r2SCAN+U+rVV10 shifted to the HSE06 gap gives triclinic Fe(H3PO4)2(H2PO4)2 in P-1 an onset of direct absorption at 1 per μm of 6.90 eV, a calculated onset above band gap of 2.48 eV, an onset of direct absorption at 10 per μm of 8.59 eV, a direct absorption at 589 nm of 0.00 per μm and an efficiency of an ideal solar cell 0.5 μm thick by direct absorption of 0.0 %.
r2SCAN gives tetragonal Ba2CdZnAs2F2 in P-4m2 a volume of 22.5 Å³ per atom.
r2SCAN gives CuTi4Se8 in F-43m an energy of formation of -1.19 eV per atom.
r2SCAN+U gives orthorhombic Mn2GeO4 in Pbam a net moment of 0.00 μB per atom.